First-principles data

- platinum cluster (n = 2) on a bare GaN(10-10) substrate, lowest in energy among the heaped or upright isomers: r2SCAN+rVV10 d_min(Pt-Pt) in the cluster 2.33 Å, shortest bond length to surface N 2.04 Å, Bader charge transfer from the cluster to the support (positive when the cluster loses electrons) -0.15 e, Hirshfeld-partitioned net spin moment on the supported cluster 1.9 μ_B, energy to detach the cluster from the support with its shape held frozen (positive if bound) 3.33 eV
- graphene with an adsorbed Pt_2 cluster, lowest in energy among the heaped or upright isomers: r2SCAN+rVV10 d_min(Pt-Pt) in the cluster 2.33 Å, shortest bond length to surface C 2.26 Å, Bader charge transfer from the cluster to the support (positive when the cluster loses electrons) -0.07 e, Hirshfeld-partitioned net spin moment on the supported cluster 1.7 μ_B, energy to detach the cluster from the support with its shape held frozen (positive if bound) 1.31 eV
- Pt4 cluster adsorbed on the bare TiN(111) surface with Ti termination, most stable of the structures adsorbed flat: DFT-PBEsol (remark: includes a change of the slab's own moment; the slab's magnetism may be an artefact) d_min(Pt-Pt) in the cluster 2.82 Å, shortest bond length to surface Ti 2.44 Å, Bader charge transfer from the cluster to the support (positive when the cluster loses electrons) -3.87 e, Hirshfeld-partitioned net spin moment on the supported cluster 0.0 μ_B, energy to detach the cluster from the support with its shape held frozen (positive if bound) 23.05 eV
- a 2-atom Pt cluster on bare α-Al2O3(0001), lowest flat-lying form: r2SCAN+rVV10 (remark: the flat form isn't level) d_min(Pt-Pt) in the cluster 2.40 Å, shortest bond length to surface O 2.17 Å, Bader charge transfer from the cluster to the support (positive when the cluster loses electrons) -0.34 e, Hirshfeld-partitioned net spin moment on the supported cluster 1.7 μ_B, energy to detach the cluster from the support with its shape held frozen (positive if bound) 3.27 eV